First-principles data

amorphous phase of In-Ga-Zn-O with 4:2:3 cation stoichiometry, O atom (of a hydroxyl; neighbours Zn at 2.10 Å (which has 4 O), In at 2.16 Å (6 O), In at 2.25 Å (6 O); H at 0.989 Å; 0.99 Å from the defect) at interstitial H (charge +1; as a hydroxyl; nearest metals Zn at 2.4 Å, Zn at 2.5 Å, Ga at 2.6 Å, In at 2.7 Å and In at 2.8 Å), spectral broadening 1 eV, measured ZnO peak used as the energy calibration standard | r2SCAN with half a core hole (remark: such values missed their lab check; a learned potential made the glass) | photon energy at which the O K-edge absorption cross section first reaches 0.25 Mb: 533.39 eV | center of gravity of the O K-edge absorption from 528 to 548 eV: 540.06 eV | energy position of peak 1 of 2 in the O K-edge X-ray absorption near-edge structure: 536.1 eV | O K-edge absorption peak energy (2nd of 2 peaks): 540.1 eV
amorphous phase of In-Ga-Zn-O with 5:1:6 cation stoichiometry, In atom (bonded to 6 O; 2.59 Å from the defect) at an O vacancy holding two H (charge +2; as one H on metal and a hydroxyl; the missing O was bonded to 2 In and 1 Ga; nearest metals Ga at 1.8 Å, In at 2.3 Å, In at 2.4 Å, Zn at 3.4 Å and Zn at 3.7 Å) | LAK on r2SCAN geometries (remark: such values missed their lab check, which had only other elements; a learned potential made the glass) | ¹¹⁵In quadrupolar coupling constant C_Q: -168 MHz